Calculated properties

K₆O (space group I4/mmm), (110) face | DFT (r2SCAN) | electron work function 2.1 eV
Mn₃Ni₂Zn (space group P3̄m1), (0001) face | DFT (r2SCAN) | electron work function 4.0 eV